Calculated properties

| formula | symmetry | system | theory | remark | result | measured |
|---|---|---|---|---|---|---|
| trigonal Ag2BaMgO8P2 | P-3 | - | HSE06+BSE | - | binding energy E_bind of the lowest momentum-direct exciton 1.150 eV; energy of the first bright exciton 4.100 eV; 589 nm refractive index with excitonic contributions included 1.843 | - |
| r-BN | R3m | - | HSE06+BSE | - | binding energy E_bind of the lowest momentum-direct exciton 0.858 eV; energy of the first bright exciton 5.188 eV; 589 nm refractive index with excitonic contributions included 2.197 | BN (cubic (zincblende), F-43m): refractive index = 2.117 (at 589 nm, 300 K); BN (hexagonal, P63/mmc): exciton binding energy = 130 meV |
| trigonal Cl2Fr3H | P-3m1 | - | HSE06+BSE | - | binding energy E_bind of the lowest momentum-direct exciton 1.022 eV; energy of the first bright exciton 2.929 eV; 589 nm refractive index with excitonic contributions included 1.880 | - |
| HfTiGe2O8 | Imm2 | - | HSE06+BSE | - | binding energy E_bind of the lowest momentum-direct exciton 0.533 eV; 589 nm refractive index with excitonic contributions included 2.197 | - |
| monoclinic C7H3F2As | P21/m | - | HSE06+BSE | - | binding energy E_bind of the lowest momentum-direct exciton 1.645 eV; energy of the first bright exciton 2.153 eV | - |
| TeSO4 | C2/c | at 2 GPa | HSE06+BSE | - | binding energy E_bind of the lowest momentum-direct exciton 1.925 eV; energy of the first bright exciton 2.109 eV | - |
| Ba3V2O8 | C2/m | - | HSE06+BSE | - | binding energy E_bind of the lowest momentum-direct exciton 1.949 eV; energy of the first bright exciton 4.155 eV; 589 nm refractive index with excitonic contributions included 2.010 | - |
| NaCaSbCl6 | P312 | - | HSE06+BSE | - | binding energy E_bind of the lowest momentum-direct exciton 0.826 eV; energy of the first bright exciton 3.416 eV; 589 nm refractive index with excitonic contributions included 2.136 | - |
| triclinic CaMg3N8Ti4 | P1 | - | HSE06+BSE | - | binding energy E_bind of the lowest momentum-direct exciton 0.439 eV; energy of the first bright exciton 3.337 eV; 589 nm refractive index with excitonic contributions included 2.701 | - |
| tetragonal lithium tetrachlorogallate (LiGaCl4) | I-4 | pressure: 2 GPa | HSE06+BSE | - | binding energy E_bind of the lowest momentum-direct exciton 1.468 eV; energy of the first bright exciton 4.743 eV; 589 nm refractive index with excitonic contributions included 1.853 | - |
| orthorhombic carbon disulfide (CS2) | Cmce | (001) biaxial strain, ε∥ = -2.4%, ε⊥ = 0 | HSE06+BSE | - | binding energy E_bind of the lowest momentum-direct exciton 2.575 eV; energy of the first bright exciton 3.446 eV; strong-absorption onset (α = 10 μm⁻¹) 3.412 eV | - |
| orthorhombic CuNaSe | Cmme | +2% biaxial strain parallel to (001) | HSE06+BSE | - | binding energy E_bind of the lowest momentum-direct exciton 0.497 eV; optical reflectance for 589 nm light 19.92 %; index of refraction at 589 nm 2.612 | - |
| orthorhombic C2LiN3 | Cmcm | - | HSE06+BSE | - | binding energy E_bind of the lowest momentum-direct exciton 2.071 eV; 589 nm refractive index with excitonic contributions included 1.851 | - |
| XeF2 | I4/mmm | +1.5% uniaxial strain along [001] | HSE06+BSE | - | binding energy E_bind of the lowest momentum-direct exciton 3.512 eV; energy of the first bright exciton 2.722 eV | - |
| double perovskite GeLa2MgO6 | - | - | G0W0+BSE | doubtful | binding energy E_bind of the lowest momentum-direct exciton 0.586 eV; energy of the first bright exciton 6.295 eV; 589 nm refractive index with excitonic contributions included 2.075 | - |
| rhombohedral Al2BaBi2O7 | R32 | -2% [0001] uniaxial strain | HSE06+BSE | - | binding energy E_bind of the lowest momentum-direct exciton 0.735 eV; energy of the first bright exciton 3.889 eV; 589 nm refractive index with excitonic contributions included 2.033 | - |